{"compound": "Al1 Ga1 S4 Sr1", "space_group": "P4/nbm", "method": "r2SCAN", "atomic volume [Å³ per atom]": 23.6}